First-principles data

HSE06 predicts that a germanium dangling bond with three oxygen neighbors close to the interface of nitrided GeO2 with Ge(001) (5.1 Å into the amorphous GeO2 from interface 1, total charge 0, reaction: Ge• + H2O → Ge-OH + H) (remark: one path at one site in one model; the released atom ends up bonded, not free; an end point may not be fully relaxed; the path dips below its end; not checked against measurements) has a final-state energy relative to the isolated neutral dangling bond and gas-phase H2O of 0.01 eV.
LC-ωPBE predicts that a Si dangling bond (backed by three Si, a centre of the Pb family) near the interface of SiO2 on Si0.75Ge0.25(110) strained to Si (0.7 Å into the Si0.75Ge0.25 from interface 2, total charge 0, reaction: Si• + H2O → Si-OH + H) (remark: one path at one site in one model; the bonds that change differ from those named; the released atom ends up bonded, not free; the products have a lower arrangement; not checked against measurements) has a final-state energy relative to the isolated neutral dangling bond and gas-phase H2O of 0.80 eV.